First-principles data

Calculations on the point defect Co(Hf) in m-HfO₂ (charge +1, spin 1, about C1 symmetry, nucleus: O with 1 Co at 1.86 Å and 2 Hf at 2.08 to 2.09 Å, 1.86 Å from the atom with the most spin) with r2SCAN on HSE06 geometries (remark: a lower, rearranged state exists; the ground state is unsure) yield a quadrupole coupling eQVzz/h of ¹⁷O of -6.82 MHz and a net spin on the atom (in its Voronoi cell) of -0.008 electrons.

Calculations on the point defect Ptᵢ in quartz (O₂Si) in P3₂21 (charge -1, spin 1/2, about C1 symmetry, nucleus: O with 2 Si at 1.62 to 1.63 Å and 1 Pt at 2.34 Å, 2.34 Å from the atom with the most spin) with r2SCAN on HSE06 geometries (remark: this charge is never the stable one) yield a quadrupole coupling eQVzz/h of ¹⁷O of -5.18 MHz and a net spin on the atom (in its Voronoi cell) of 0.035 electrons.

With r2SCAN on HSE06 geometries, we obtain for interstitial W in α-Al2O3 in R-3c (charge +1, spin 1/2, about Ci symmetry, nucleus: O with 4 Al at 1.87 to 2.20 Å and 1 W at 2.13 Å, 2.13 Å from the atom with the most spin, mean of 2 alike) a quadrupole coupling eQVzz/h of ¹⁷O of 1.77 MHz and a net spin on the atom (in its Voronoi cell) of 0.040 electrons.

With r2SCAN on HSE06 geometries, we obtain for the Hᵢ-N(O) associate in bixbyite In₂O₃ in Ia3̄ (charge +1, spin 1/2, about C1 symmetry, nucleus: O with 4 In at 2.12 to 2.23 Å, 2.89 Å from the atom with the most spin) (remark: this charge is never the stable one; the sign means little, as η is near 1) a quadrupole coupling eQVzz/h of ¹⁷O of -2.03 MHz.